Calculated properties

At the PBEsol level, MnNiZn2Te4 (Pmm2) (+2% biaxial strain in the (001) plane) (remark: doubtful) shows a largest spin moment on one atom of 3.943 μB.
At the PBEsol0 level, HgCdCl$_{4}$ (C2/m) shows a calculated smallest direct gap of 4.165 eV.
According to PBE, VTaO$_{5}$ (I4mm) (at the lattice parameters of TaNbO$_{5}$) has a mean distance to the nearest neighbour of 1.878 Å and a mean distance from the V site to its 5 nearest neighbours of 1.870 Å.
According to MACE-MPA-0 (machine-learned potential), Al$_{2}$GaScO$_{6}$ (R3) (remark: without LO-TO splitting) has a top optical phonon of 684 cm-1.
According to PBEsol, Ga$_{4}$P$_{2}$SbAs (Cm) (biaxially strained by -1.2% in the (001) plane) (remark: doubtful: the gap is so narrow that the bands may be crossed or inverted) has a calculated smallest direct gap of 0.044 eV.
According to PBEsol, Al2InGaO6 (R3, #146) has a volume of 9.8 Å³/atom.
According to PBEsol, θ-tantalum nitride (P$\bar{6}$m2) has a lattice constant a of 2.926 Å, a lattice constant c of 2.873 Å, a density of 15.19 g/cm³, a mean distance to the nearest neighbour of 2.218 Å, a shortest distance from N to its first shell of neighbours of 2.218 Å and a longest distance from N to its first shell of neighbours of 2.218 Å. In the lab, TaN (P-6m2) shows a = 2.936, c = 2.885 Å (B_h). In the lab, TaN (hexagonal) shows a density of 14.34 g/cm³ (X-ray).
According to MACE-MPA-0 (machine-learned potential), Pt$_{2}$Si (diplatinum silicide) (I4/mmm) (+3.6% biaxial strain parallel to (110), zero out-of-plane strain) (remark: doubtful) has an energy relative to the unstrained cell of 45.47 meV/atom and a mean in-plane stress, positive in tension of 11.82 GPa.